Simulation summary

We ran r2SCAN on HSE06 geometries on interstitial zirconium (Zr(i)) in diamond cubic elemental silicon in Fd-3m (charge +1, spin 3/2, about Td symmetry, nucleus: Si with 4 Si at 2.32 to 2.35 Å, 4.84 Å from the atom with the most spin, mean of 4 alike) and found that its ∫(ρ↑ − ρ↓) dV over the atom's Voronoi cell is 0.015 electrons. When a hydrogen–boron defect pair (H(i)–B(Si)) in 4H-carborundum (4H polytype, charge -1, spin 1/2, on the hexagonal site of Si, about C3v symmetry, nucleus: Si with 4 C at 1.88 to 1.89 Å, 4.77 Å from the atom with the most spin, mean of 3 alike) is calculated with DD-PBE0 on HSE06 geometries, the ∫(ρ↑ − ρ↓) dV over the atom's Voronoi cell is 0.002 electrons. We ran DD-PBE0 on HSE06 geometries on a hydrogen–silicon defect pair (H(i)–Si(N)) in β-trisilicon tetranitride (charge -1, spin 1/2, on the N site with 3 Si at a mean 1.74 Å, about C1 symmetry, nucleus: Si with 1 H at 1.57 Å and 3 Si at 2.14 to 2.22 Å, part of the defect and with the most spin) (remark: this charge is never the stable one) and found that its ∫(ρ↑ − ρ↓) dV over the atom's Voronoi cell is 0.254 electrons. When a substitutional selenium impurity at the oxygen site (Se(O)) in indium gallium zinc oxide (InGaZnO4) in P2/m (Ga and Zn ordered in rows, charge +3, spin 1/2, on the O site with 1 Ga and 3 In at a mean 2.15 Å, about C1 symmetry, nucleus: Ga with 4 O at 1.81 to 1.93 Å and 1 Se at 2.63 Å, 2.63 Å from the atom with the most spin) is calculated with DD-PBE0 on HSE06 geometries (remark: this charge is never the stable one), the ∫(ρ↑ − ρ↓) dV over the atom's Voronoi cell is 0.015 electrons. When a substitutional platinum impurity at the silicon site (Pt(Si)) in quartz (silicon(IV) oxide) in P3221 (charge 0, spin 1, about C2 symmetry, nucleus: Si with 4 O at 1.60 to 1.62 Å, 3.3 Å from the atom with the most spin, mean of 2 alike) is calculated with r2SCAN on HSE06 geometries, the ∫(ρ↑ − ρ↓) dV over the atom's Voronoi cell is 0.004 electrons. When a fluorine–aluminum defect pair (F(O)–Al(Hf)) in baddeleyite-type hafnium(IV) oxide (charge +1, spin 1/2, on the O site with 3 Hf at a mean 2.08 Å, about C1 symmetry, nucleus: Hf with 6 O at 2.02 to 2.23 Å and 1 F at 2.21 Å, 2.19 Å from the atom with the most spin) is calculated with r2SCAN on HSE06 geometries (remark: a lower, rearranged state exists), the ∫(ρ↑ − ρ↓) dV over the atom's Voronoi cell is -0.006 electrons. We ran DD-PBE0 on HSE06 geometries on an oxygen vacancy (V(O)) in hafnon (hafnium(IV) silicate) (charge -1, spin 1/2, about Cs symmetry, nucleus: Si with 4 O at 1.59 to 1.64 Å, 3.16 Å from the atom with the most spin) (remark: this charge is never the stable one) and found that its ∫(ρ↑ − ρ↓) dV over the atom's Voronoi cell is 0.008 electrons. When a germanium interstitial (Ge(i)) in diamond-cubic germanium (at the measured lattice, charge +1, spin 1/2, about Cs symmetry, nucleus: Ge with 4 Ge at 2.41 to 2.44 Å, 7.33 Å from the atom with the most spin) is calculated with PBEsol on HSE06 geometries (remark: this charge is never the stable one), the ∫(ρ↑ − ρ↓) dV over the atom's Voronoi cell is 0.024 electrons.